Formula & Symmetry & Method & Density [g/cm³] & Mean distance to the nearest neighbour [Å] & Lattice constant a [Å] & Lattice constant b [Å] & Lattice constant c [Å] & Mean distance from Sb to its 4 nearest neighbours [Å] \\
\hline
Bi$_{2}$AlIn$_{4}$Sb$_{3}$ & No. 1 & r²SCAN & 5.993 & 2.780 & 6.557 & 8.016 & 8.028 & 2.807 \\